Simulation summary

formula; symmetry; method; density of states at the Fermi level [per eV per atom]
tetragonal Ni₅Pt; P4/mmm; r2SCAN; 1.30
orthorhombic NbNiAs; Pnma; r2SCAN; 0.15
La2Mg2Ru; C2/c; r2SCAN; 0.89
monoclinic Ca₃PdSi₃; C2/m; r2SCAN; 0.31
orthorhombic Fe₂RhIr₃; Cmcm; r2SCAN; 0.59
tetragonal La₅Ga₂Sb; I4/mcm; r2SCAN; 0.77
orthorhombic Pd₅Sn₂; Ibam; r2SCAN; 0.41
monoclinic Ag₂Pd₃O₈; C2/m; r2SCAN; 0.38
Pd2GaBi; Pmmn; r2SCAN; 0.38
VIr3In2; P4/mmm; r2SCAN; 0.52
hexagonal W₂Co₃P; P6₃/mmc; r2SCAN; 0.79
rhombohedral KZrS₂; R3̄m; r2SCAN; 0.41
CaLa8Ru4; C2/m; r2SCAN; 0.74
orthorhombic La₂Au₃Zn₅; Ibam; r2SCAN; 0.52
hexagonal Hf₃Sn; P6₃/mmc; r2SCAN; 0.68
hexagonal CaGaSi; P6₃/mmc; r2SCAN; 0.39